r2SCAN meta-GGA predicts that the dilute point defect O(N) in ε-diiron nitride (remark: with a chemical potential of -0.26 eV for the replaced atom) has an enthalpy of solution from the pure element of -1.61 eV.

r2SCAN meta-GGA predicts that the point defect Sr(Hf) in ordered Hf0.5Zr0.5O2 [#7] (modeled as an ordered alloy) (remark: the host may rearrange around Sr_Hf(+1)) has a transition level ε(+/0) measured from the VBM of 0.04 eV.